According to HISS, PtNi$_{2}$Cu$_{5}$ (I4/mmm, #139) has a DOS within ~0.2 eV of E$_{F}$ of 0.282 states/eV per atom.
At the PBEsol level, a neutral vacancy on the Fe sublattice (site 1 of 3) in LaY$_{2}$Fe$_{9}$ (R-3m, #166) (36-atom cell, from the pure elements) shows an E$_{f}$ of 2.48 eV.
At the HISS level, VMo$_{2}$ (I4/mmm, #139) shows a DOS within ~0.2 eV of E$_{F}$ of 0.369 states/eV per atom and a ⟨v$_{F}$⟩ of 8.335 10⁵ m/s.
At the PBEsol level, the Ta$_{6}$Nb$_{5}$ (001) surface (C2/m, #12) (18.5 Å film) shows a surface energy of 2.88 J m⁻².